Bi2 Cl1 Nd1 O4 (P4/mmm, no. 123), at 300 K | DFT (r2SCAN) | cubic anharmonic force as a percentage of the harmonic force at classical thermal displacements 15 | four-phonon share of heat-carrying phonon scattering in per cent 12 | coherence contribution to lattice thermal conductivity in percent 4
Al1 As2 In1 (R3m, no. 160), at 600 K | r2SCAN+rVV10 | cubic anharmonic force as a percentage of the harmonic force at classical thermal displacements 24 | four-phonon share of heat-carrying phonon scattering in per cent 23 | coherence contribution to lattice thermal conductivity in percent 1
Ba1 Gd2 O5 Pd1 (P4/mbm, no. 127), at 300 K | DFT (r2SCAN) | cubic anharmonic force as a percentage of the harmonic force at classical thermal displacements 15 | four-phonon share of heat-carrying phonon scattering in per cent 9 | coherence contribution to lattice thermal conductivity in percent 14
Cu2InAlSeS3 (P1), at 300 K | DFT (r2SCAN) | cubic anharmonic force as a percentage of the harmonic force at classical thermal displacements 21 | four-phonon share of heat-carrying phonon scattering in per cent 13 | coherence contribution to lattice thermal conductivity in percent 2
In2 Te3 (Imm2, no. 44), at 600 K | r2SCAN+rVV10 | cubic anharmonic force as a percentage of the harmonic force at classical thermal displacements 29 | four-phonon share of heat-carrying phonon scattering in per cent 34 | coherence contribution to lattice thermal conductivity in percent 10
Ca1 Mn2 N1 P1 (Cmcm, no. 63), at 600 K | DFT (r2SCAN) | cubic anharmonic force as a percentage of the harmonic force at classical thermal displacements 24 | four-phonon share of heat-carrying phonon scattering in per cent 7 | coherence contribution to lattice thermal conductivity in percent 5
δ-Mn₂GeO₄, at 300 K | r2SCAN+U | cubic anharmonic force as a percentage of the harmonic force at classical thermal displacements 14 | four-phonon share of heat-carrying phonon scattering in per cent 5 | coherence contribution to lattice thermal conductivity in percent 6
O3 Rh2 (Pbcn, no. 60), at 600 K | DFT (r2SCAN) | cubic anharmonic force as a percentage of the harmonic force at classical thermal displacements 16 | four-phonon share of heat-carrying phonon scattering in per cent 4 | coherence contribution to lattice thermal conductivity in percent 2